Task: estimate the MACE-MPA-0 (machine-learned potential) result for BaIr4La8 (C2/m, no. 12).
Answer: bulk elastic modulus 35 GPa